First-principles data

Compound	Case	Functional	Remark	Shortest Co-Al distance (adsorbate Co, surface Al) [Å]	Nearest-neighbor distance from adsorbate Co to surface Co [Å]	Shortest Cl-Co distance (adsorbate Cl, surface Co) [Å]	Co-Cl bond length of the adsorbed species [Å]
CoCl_ad on the CoAl(110) facet terminated by both Al and Co and already bearing C2H5 at a surface density of 5.5 nm⁻²	periodic surface cell of 0.91 square nanometres	rev-vdW-DF2	the program warned about an electronic state; the search may have missed a lower arrangement of the layer	2.29	2.50	2.36	2.18